At the r2SCAN+rVV10 level, Mn4/W(110) (minimum-energy configuration found, non-reacted with the surface) (remark: this method missed its lab check) shows a binding energy per atom against isolated adatoms (positive if bound) of 0.19 eV, an energy to detach one atom as an isolated adatom of 0.32 eV, a binding energy per atom against free atoms (positive if bound) of 3.70 eV and an energy to split into adsorbed clusters of 2 and 2 atoms of 0.45 eV.

At the rev-vdW-DF2 level, Bi_3 on H-terminated Si(100)-(2×1), one H per dimer atom (minimum-energy configuration found, non-reacted with the surface) (remark: the same calculation in r2SCAN+rVV10 missed its lab check; rests on an intact structure that is metastable against reacting with the surface) shows a binding energy per atom against isolated adatoms (positive if bound) of 1.60 eV, an energy to detach one atom as an isolated adatom of 2.14 eV and a binding energy per atom against free atoms (positive if bound) of 1.90 eV.

At the rev-vdW-DF2 level, copper cluster (6 atoms) on SiO<sub>2</sub> (α-cristobalite, (101) surface, 4.9 Si-H per nm²) (minimum-energy configuration found, non-reacted with the surface) (remark: the same calculation in r2SCAN+rVV10 missed its lab check; rests on an intact structure that is metastable against reacting with the surface) shows a binding energy per atom against isolated adatoms (positive if bound) of 1.90 eV, an energy per atom relative to the bulk metal of 1.53 eV, a binding energy per atom against free atoms (positive if bound) of 2.07 eV, an energy to split into adsorbed clusters of 4 and 2 atoms of 2.31 eV and an energy to split into adsorbed clusters of 3 and 3 atoms of 3.58 eV.

According to DFT-PBEsol, In_3 on clean Ti-terminated TiN(111) (minimum-energy configuration found, non-reacted with the surface) (remark: the same calculation in r2SCAN+rVV10 missed its lab check; the slab's magnetism may be an artefact) has a binding energy per atom against isolated adatoms (positive if bound) of 0.27 eV, an energy to detach one atom as an isolated adatom of 0.50 eV and a binding energy per atom against free atoms (positive if bound) of 3.54 eV.

At the RPBE level, a 6-atom In cluster on bare ZrN(100) (lowest form found, unreacted with the surface) (remark: the same calculation in r2SCAN+rVV10 missed its lab check) shows a binding energy per atom against isolated adatoms (positive if bound) of 0.35 eV, a binding energy per atom against free atoms (positive if bound) of 1.96 eV, an energy to split into adsorbed clusters of 4 and 2 atoms of -0.01 eV and an energy to split into adsorbed clusters of 3 and 3 atoms of 0.34 eV.

According to DFT-PBEsol, a 4-atom Ag cluster on Cu(100) (lowest form found, unreacted with the surface) (remark: the same calculation in r2SCAN+rVV10 missed its lab check) has a binding energy per atom against isolated adatoms (positive if bound) of 0.21 eV, an energy to detach one atom as an isolated adatom of 0.31 eV, an energy per atom relative to the bulk metal of 0.12 eV, a binding energy per atom against free atoms (positive if bound) of 2.97 eV and an energy to split into adsorbed clusters of 2 and 2 atoms of 0.36 eV.

At the RPBE level, Pd_6 on clean W-terminated WC(0001) (minimum-energy configuration found, non-reacted with the surface) (remark: the same calculation in r2SCAN+rVV10 missed its lab check; a larger cell may hold a lower, longer shape) shows a binding energy per atom against isolated adatoms (positive if bound) of 0.05 eV, an energy to detach one atom as an isolated adatom of 0.14 eV, a binding energy per atom against free atoms (positive if bound) of 3.84 eV, an energy to split into adsorbed clusters of 4 and 2 atoms of 0.20 eV and an energy to split into adsorbed clusters of 3 and 3 atoms of 0.21 eV.

According to DFT-PBEsol, a supported Cu_6 cluster on surface-fluorinated α-Al<sub>2</sub>O<sub>3</sub>(0001) carrying 15.3 bridge-bonded F atoms/nm² (minimum-energy configuration found, non-reacted with the surface) (remark: the same calculation in r2SCAN+rVV10 missed its lab check) has a binding energy per atom against isolated adatoms (positive if bound) of 2.14 eV, an energy per atom relative to the bulk metal of 1.92 eV, a binding energy per atom against free atoms (positive if bound) of 2.15 eV, an energy to split into adsorbed clusters of 4 and 2 atoms of 3.08 eV and an energy to split into adsorbed clusters of 3 and 3 atoms of 4.19 eV.

At the HSE06+D3(BJ)//r2SCAN+rVV10 level, Bi_6 cluster on an h-BN monolayer (minimum-energy configuration found, non-reacted with the surface) (remark: the same calculation in r2SCAN+rVV10 missed its lab check) shows a binding energy per atom against isolated adatoms (positive if bound) of 1.96 eV, a binding energy per atom against free atoms (positive if bound) of 2.23 eV and an energy to split into adsorbed clusters of 4 and 2 atoms of 1.53 eV.

According to DFT-PBEsol, Fe3 cluster adsorbed on the clean (-111) surface of monoclinic HfO<sub>2</sub> (minimum-energy configuration found, non-reacted with the surface) (remark: the same calculation in r2SCAN+rVV10 missed its lab check; rests on an intact structure that is metastable against reacting with the surface) has a binding energy per atom against isolated adatoms (positive if bound) of 1.30 eV and an energy to detach one atom as an isolated adatom of 2.08 eV.

At the rev-vdW-DF2 level, Ti_2 cluster on monolayer WS<sub>2</sub> (minimum-energy configuration found, non-reacted with the surface) (remark: the same calculation in r2SCAN+rVV10 missed its lab check; rests on an intact structure that is metastable against reacting with the surface) shows a binding energy per atom against isolated adatoms (positive if bound) of 0.76 eV, an energy to detach one atom as an isolated adatom of 1.53 eV, an energy per atom relative to the bulk metal of 2.46 eV and a binding energy per atom against free atoms (positive if bound) of 2.92 eV.

According to rev-vdW-DF2, Ta_3 cluster on monolayer MoS<sub>2</sub> (minimum-energy configuration found, non-reacted with the surface) (remark: the same calculation in r2SCAN+rVV10 missed its lab check; rests on an intact structure that is metastable against reacting with the surface) has a binding energy per atom against isolated adatoms (positive if bound) of 2.04 eV, an energy per atom relative to the bulk metal of 3.09 eV and a binding energy per atom against free atoms (positive if bound) of 5.17 eV.

According to RPBE, a 3-atom Ti cluster on bare NiSi(010), in the setting Pnma, whose b is the shortest axis (lowest-energy structure found, surface reactions included) (remark: the same calculation in r2SCAN+rVV10 missed its lab check; may include a change of the surface itself; it reacts with the surface, and a lower structure may well be missing; the thin slab distorts; the surface is metastable, as it has a lower form) has a binding energy per atom against isolated adatoms (positive if bound) of 0.24 eV, an energy per atom relative to the bulk metal of -0.74 eV and a binding energy per atom against free atoms (positive if bound) of 5.56 eV.

At the HSE06+D3(BJ)//r2SCAN+rVV10 level, Ir_2 cluster on monolayer WSe<sub>2</sub> (minimum-energy configuration found, non-reacted with the surface) (remark: the same calculation in r2SCAN+rVV10 missed its lab check; rests on an intact structure that is metastable against reacting with the surface; its magnetic state differs between methods) shows a binding energy per atom against isolated adatoms (positive if bound) of 0.47 eV, an energy to detach one atom as an isolated adatom of 0.94 eV and a binding energy per atom against free atoms (positive if bound) of 3.02 eV.

According to r2SCAN+rVV10, a 5-atom Ti cluster on bare TaC(100) (lowest form found, unreacted with the surface) (remark: this method missed its lab check) has a binding energy per atom against isolated adatoms (positive if bound) of 0.89 eV, an energy to detach one atom as an isolated adatom of 0.82 eV, an energy per atom relative to the bulk metal of 0.42 eV, a binding energy per atom against free atoms (positive if bound) of 4.45 eV and an energy to split into adsorbed clusters of 3 and 2 atoms of 1.77 eV.

At the r2SCAN+rVV10 level, a 6-atom W cluster on the bare (001) surface of tetragonal, β-Mo<sub>2</sub>N-type W<sub>2</sub>N (minimum-energy configuration found, non-reacted with the surface) (remark: this method missed its lab check; a larger cell may hold a lower, longer shape; rests on an intact structure that is metastable against reacting with the surface; the slab's magnetism may be an artefact; the surface is metastable, as it has a lower form) shows a binding energy per atom against isolated adatoms (positive if bound) of 1.00 eV, an energy to detach one atom as an isolated adatom of 1.36 eV, an energy per atom relative to the bulk metal of 1.55 eV, a binding energy per atom against free atoms (positive if bound) of 6.80 eV, an energy to split into adsorbed clusters of 4 and 2 atoms of 2.03 eV and an energy to split into adsorbed clusters of 3 and 3 atoms of 1.84 eV.

According to r2SCAN+rVV10, a 4-atom bismuth cluster on oxygen-covered Ru(0001) (1/4 monolayer, hcp hollows, 2×2) (minimum-energy configuration found, non-reacted with the surface) (remark: this method missed its lab check; a larger cell may hold a lower, longer shape; the slab's magnetism may be an artefact) has a binding energy per atom against isolated adatoms (positive if bound) of -0.19 eV, an energy to detach one atom as an isolated adatom of -0.67 eV, a binding energy per atom against free atoms (positive if bound) of 3.53 eV and an energy to split into adsorbed clusters of 2 and 2 atoms of -0.29 eV.

At the r2SCAN+rVV10 level, the Ta_6 cluster on a 1T-HfS<sub>2</sub> monolayer (minimum-energy configuration found, non-reacted with the surface) (remark: this method missed its lab check; rests on an intact structure that is metastable against reacting with the surface) shows a binding energy per atom against isolated adatoms (positive if bound) of 0.82 eV, an energy per atom relative to the bulk metal of 2.31 eV, a binding energy per atom against free atoms (positive if bound) of 6.00 eV and an energy to split into adsorbed clusters of 4 and 2 atoms of 3.90 eV.

According to DFT-PBEsol, a 3-atom tungsten cluster supported on β-Si<sub>3</sub>N<sub>4</sub>(10-10) bearing 4.5 NH<sub>2</sub> and 4.5 NH per square nanometre (minimum-energy configuration found, non-reacted with the surface) (remark: the same calculation in r2SCAN+rVV10 missed its lab check; may include a change of the surface itself; rests on an intact structure that is metastable against reacting with the surface) has a binding energy per atom against isolated adatoms (positive if bound) of 3.67 eV, an energy to detach one atom as an isolated adatom of 5.37 eV, an energy per atom relative to the bulk metal of 4.40 eV and a binding energy per atom against free atoms (positive if bound) of 4.74 eV.

At the r2SCAN+rVV10 level, a 3-atom cobalt nucleus on the clean GaN(10-10) surface (minimum-energy configuration found, non-reacted with the surface) (remark: this method missed its lab check; a much lower form may have been missed) shows a binding energy per atom against isolated adatoms (positive if bound) of 0.56 eV, an energy to detach one atom as an isolated adatom of 0.80 eV and a binding energy per atom against free atoms (positive if bound) of 3.36 eV.

At the RPBE level, Rh3/Al(111) (lowest-energy structure found, surface reactions included) (remark: the same calculation in r2SCAN+rVV10 missed its lab check; may include a change of the surface itself; it reacts with the surface, and a lower structure may well be missing) shows a binding energy per atom against isolated adatoms (positive if bound) of 0.74 eV, an energy per atom relative to the bulk metal of -0.95 eV and a binding energy per atom against free atoms (positive if bound) of 5.94 eV.

According to DFT-PBEsol, a 2-atom ruthenium nucleus on the clean TiC(100) surface (minimum-energy configuration found, non-reacted with the surface) (remark: the same calculation in r2SCAN+rVV10 missed its lab check) has a binding energy per atom against isolated adatoms (positive if bound) of 0.58 eV, an energy to detach one atom as an isolated adatom of 1.16 eV, an energy per atom relative to the bulk metal of 1.92 eV and a binding energy per atom against free atoms (positive if bound) of 5.84 eV.

According to r2SCAN+rVV10, Ni5/Rh(111) (minimum-energy configuration found, non-reacted with the surface) (remark: this method missed its lab check; the slab's magnetism may be an artefact) has a binding energy per atom against isolated adatoms (positive if bound) of 0.47 eV, an energy to detach one atom as an isolated adatom of 0.82 eV, an energy per atom relative to the bulk metal of 0.61 eV, a binding energy per atom against free atoms (positive if bound) of 4.24 eV and an energy to split into adsorbed clusters of 3 and 2 atoms of 1.00 eV.

According to DFT-PBEsol, a cluster of 5 Au atoms on the clean Ta termination of θ-TaN(0001) (minimum-energy configuration found, non-reacted with the surface) (remark: the same calculation in r2SCAN+rVV10 missed its lab check) has a binding energy per atom against isolated adatoms (positive if bound) of 0.00 eV, an energy to detach one atom as an isolated adatom of 0.02 eV, an energy per atom relative to the bulk metal of -0.87 eV, a binding energy per atom against free atoms (positive if bound) of 4.60 eV and an energy to split into adsorbed clusters of 3 and 2 atoms of 0.03 eV.

According to DFT-PBEsol, a 4-atom Pt cluster on Ti(0001) (lowest form found, unreacted with the surface) (remark: the same calculation in r2SCAN+rVV10 missed its lab check; includes a change of the slab's own moment; a larger cell may hold a lower, longer shape; the program warned about an electronic state; the slab's magnetism may be an artefact) has a binding energy per atom against isolated adatoms (positive if bound) of -0.06 eV, an energy to detach one atom as an isolated adatom of -0.06 eV, an energy per atom relative to the bulk metal of -1.44 eV, a binding energy per atom against free atoms (positive if bound) of 7.85 eV and an energy to split into adsorbed clusters of 2 and 2 atoms of 0.07 eV.

At the r2SCAN+rVV10 level, 4-atom Co nanocluster on adsorbate-free beta-Mo<sub>2</sub>N(001) (minimum-energy configuration found, non-reacted with the surface) (remark: this method missed its lab check; rests on an intact structure that is metastable against reacting with the surface; the program warned about an electronic state; the slab's magnetism may be an artefact) shows a binding energy per atom against isolated adatoms (positive if bound) of 0.29 eV, an energy to detach one atom as an isolated adatom of 0.47 eV, a binding energy per atom against free atoms (positive if bound) of 4.05 eV and an energy to split into adsorbed clusters of 2 and 2 atoms of 1.25 eV.